DFT results

formula	symmetry	system	theory	remark	result	measured
cubic RhNiZn2	Fm-3m	-	r2SCAN meta-GGA	-	density of states within about 0.2 eV of the Fermi level 0.349 states/eV per atom; mean Fermi velocity 5.525 10⁵ m/s	-
monoclinic Cs3AgAuI	C2/c	-	WC	doubtful: it includes the strain energy of another functional's geometry	energy of mixing from Cs3Au2I and Cs3Ag2I in the C2/c structure 1.026 meV/atom	-
monoclinic Sr2MgPt2Sn3 (010) surface	Cm	6.6 Å film	DFT (PBEsol)	-	density of states within about 0.2 eV of the Fermi level 0.556 states/eV per atom	-
triclinic Ca3Ag4Al7	P-1	neutral oxygen in an interstitial position, 28-atom cell, from the pure elements	r²SCAN+rVV10	doubtful: it includes the strain energy of another functional's geometry	defect formation energy -3.99 eV	-
HfWTi2O8	C2/m	-	r²SCAN+D3(BJ)	-	density of states within about 0.4 eV of the Fermi level 0.297 states/eV per atom; spin polarisation near the Fermi level 73.44 %; largest spin moment on one atom 0.734 μB	-
rhombohedral AgNCO	R-3	neutral carbon-on-nitrogen antisite, 24-atom cell	HSE06 hybrid DFT	-	mean outward shift of the defect site's first shell of neighbours 0.041 Å; largest shift of a host atom 0.206 Å	-
Ga2SeS	R3m	sheet, 1 layer	HSE06@PBE	doubtful	electron affinity 3.25 eV	-
wolframite-type GaTaO4	P2/c	-	r2SCAN meta-GGA	-	energy of formation -2.69 eV per atom	-
rhombohedral Fe4CoGe2	R-3m	-	r2SCAN meta-GGA	-	lattice constant a 4.052 Å; lattice constant c 17.92 Å	-
Ca2BiO4	Fd-3m	neutral O vacancy, 56-atom cell, from the pure elements	MACE-MPA-0 (machine-learned potential)	-	defect formation energy 1.32 eV	-
monoclinic ordered Sn0.4Ge0.2Si0.4	C2/m	arsenic atom occupying a germanium lattice site, 1 in 6	DFT (PBEsol)	-	substitution energy 0.29 eV	-
orthorhombic NbW2MoTe8	Pmm2	antimony atom occupying a tellurium lattice site (next to 1 Nb and 2 W), 1 in 16	r²SCAN+rVV10	-	lattice constant a 3.572 Å; lattice constant b 14.07 Å; lattice constant c 6.198 Å; mean distance from the doped site to its 3 nearest neighbours 2.764 Å; change in volume per atom -0.658 %	-
orthorhombic Cu2AsSe2S	Cmc2_1	-	DFT (PBEsol)	-	volume 21.3 Å³ per atom	-
monoclinic CuSnBiSe3	P2_1/m	-	DFT (PBEsol)	-	hole mass (harmonic mean over directions) 0.369 m_e; shear modulus (Hill average) 15.48 GPa; Young's modulus (Hill average) 41.12 GPa; Poisson's ratio (Hill average) 0.328; longitudinal speed of sound in a polycrystal 2.935 km/s	-
tetragonal V3Au2 (110) surface	I4/mmm	4.3 Å film	r²SCAN+SOC	-	density of states within about 0.2 eV of the Fermi level 0.855 states/eV per atom	-
rhombohedral KB2SbO6	R-3	neutral lithium in an interstitial position, 40-atom cell	r2SCAN meta-GGA	-	net spin moment of the cell 1 μB; largest spin moment on one atom 0.198 μB	-
tetragonal LaIrCoP2	I-4m2	arsenic atom occupying a phosphorus lattice site, 25% As	DFT-LDA	-	density of states within about 0.4 eV of the Fermi level 0.707 states/eV per atom	-
La2Zn6Ge3	P-62m	-	r2SCAN meta-GGA	-	density of states within about 0.4 eV of the Fermi level 0.151 states/eV per atom	-
1T-PdSe2 (11-20) surface	-	7.5 Å film	HISS	doubtful: it includes the strain energy of another functional's geometry	surface energy 0.70 J/m²	-
orthorhombic ordered Sn0.1Ge0.3Si0.6	Imm2	neutral vacant silicon site (site 6 of 6), 30-atom cell, from the pure elements	SevenNet-0 (machine-learned potential)	doubtful: a label or description may not fit the structure that was computed	defect formation energy 0.74 eV	-
orthorhombic K2TaNbO6	Imm2	-	DSH	-	calculated widest gap near the Fermi level 4.424 eV; calculated gap between filled and empty levels 4.424 eV	KTa0.5Nb0.5O3 (alloy): band gap 3.6 eV
hexagonal Ti2MoAlC2	P6_3mc	neutral titanium-on-aluminum antisite, 48-atom cell	r2SCAN meta-GGA	-	density of states within about 0.4 eV of the Fermi level 0.383 states/eV per atom	-
MgZnO2	P3m1	-	r²SCAN+D3(BJ)	-	calculated widest gap near the Fermi level 2.308 eV; calculated gap between filled and empty levels 2.308 eV	Mg0.5Zn0.5O (alloy): band gap 4.5 eV (film, metastable solid solution)
monoclinic Ga2Al4N3P3	Cm	neutral vacant nitrogen site (site 2 of 3), 24-atom cell	HSE06 hybrid DFT	doubtful	calculated widest gap near the Fermi level 0.229 eV	-